Computed values

detailed balance with unit sticking on optB88-vdW//rev-vdW-DF2 predicts that cyclo[CH$_2$CH$_2$CH$_2$CH$_2$CHCH](ads) on Mo$_3$Si(110), Si-terminated (remark: the same calculation in rev-vdW-DF2 missed its lab check on binding energies) has a log10 of the desorption rate constant in s⁻¹ (200 °C) of 9.4, a log10 of the desorption rate constant in s⁻¹ (300 °C) of 10.6 and a log10 of the desorption rate constant in s⁻¹ (400 °C) of 11.3.
detailed balance with unit sticking on optB88-vdW//rev-vdW-DF2 gives Al(iPr-amd)(CH3)2 adsorbed on Cu(111) (iPr-amd: N,N'-diisopropylacetamidinate) (remark: the same calculation in rev-vdW-DF2 missed its lab check on binding energies) a log10 of the desorption rate constant in s⁻¹ (200 °C) of 6.4, a log10 of the desorption rate constant in s⁻¹ (300 °C) of 8.5 and a log10 of the desorption rate constant in s⁻¹ (400 °C) of 9.9.